First-principles data

r2SCAN meta-GGA gives an O atom (bonded to 1 In and 3 Ga; 2.48 Å from the defect) at interstitial H (charge -1; as a hydroxyl; nearest metals Zn at 2.5 Å, Ga at 2.7 Å, Ga at 2.8 Å, Zn at 2.8 Å and In at 2.9 Å) in amorphous InGaZnO4 (cooled at 3 K/ps) (remark: such values missed their lab check; a learned potential made the glass; metals trap two of the electrons, and in HSE06 such forms are almost never as stable as charge +1) a ¹⁷O C_Q of -3.01 MHz and an asymmetry η_Q of the quadrupole coupling tensor of 0.64.